First-principles data

| compound | space group | functional | energy of formation [eV/atom] |
|---|---|---|---|
| TbCo9Si2 | I41/amd | r2SCAN meta-GGA | -0.23 |
| Cr3N | C2221 | r2SCAN meta-GGA | -0.27 |